Calculated properties

| compound | system | functional | result |
|---|---|---|---|
| gaseous Si(NSi2H6) | name: (disilylamido)silicon | ωB97M-V//ωB97X-D3(BJ) | silicon 3p content of the orbital vacated by vertical electron removal 92 %; rms radius of the hole orbital for vertical ionization 1.8 angstrom |
| gaseous SiPhCl2 | name: dichloro(phenyl)silicon | ωB97M-V//ωB97X-D3(BJ) | silicon 3p content of the orbital vacated by vertical electron removal 40 %; chlorine 3p content of the orbital vacated by vertical electron removal 20 %; silicon 3s content of the orbital vacated by vertical electron removal 18 %; carbon 2p content of the orbital vacated by vertical electron removal 16 %; rms radius of the hole orbital for vertical ionization 2.1 angstrom |
| gaseous SiF2(SH) | name: difluoro(sulfanyl)silicon | ωB97M-V//ωB97X-D3(BJ) | silicon 3p content of the orbital vacated by vertical electron removal 30 %; silicon 3s content of the orbital vacated by vertical electron removal 29 %; sulfur 3p content of the orbital vacated by vertical electron removal 23 %; fluorine 2p content of the orbital vacated by vertical electron removal 12 %; fraction of the orbital vacated by vertical ionization not spanned by the occupied free-atom shells 6 %; rms radius of the hole orbital for vertical ionization 1.8 angstrom |
| gaseous SiMe2(OMe) | name: methoxodimethylsilicon | ωB97M-V//ωB97X-D3(BJ) | silicon 3p content of the orbital vacated by vertical electron removal 53 %; silicon 3s content of the orbital vacated by vertical electron removal 15 %; oxygen 2p content of the orbital vacated by vertical electron removal 10 %; carbon 2p content of the orbital vacated by vertical electron removal 8 %; hydrogen 1s content of the orbital vacated by vertical electron removal 8 %; fraction of the orbital vacated by vertical ionization not spanned by the occupied free-atom shells 5 % |
| gaseous SiH2 | name: silylene | ωB97M-V//ωB97X-D3(BJ) | silicon 3p content of the orbital vacated by vertical electron removal 58 %; silicon 3s content of the orbital vacated by vertical electron removal 24 %; hydrogen 1s content of the orbital vacated by vertical electron removal 15 %; rms radius of the hole orbital for vertical ionization 1.5 angstrom |
| gaseous Si(O)Me | name: methyloxosilicon | ωB97M-V//ωB97X-D3(BJ) | silicon 3p content of the orbital vacated by vertical electron removal 27 %; silicon 3s content of the orbital vacated by vertical electron removal 25 %; oxygen 2p content of the orbital vacated by vertical electron removal 23 %; carbon 2p content of the orbital vacated by vertical electron removal 13 %; fraction of the orbital vacated by vertical ionization not spanned by the occupied free-atom shells 6 %; rms radius of the hole orbital for vertical ionization 1.7 angstrom |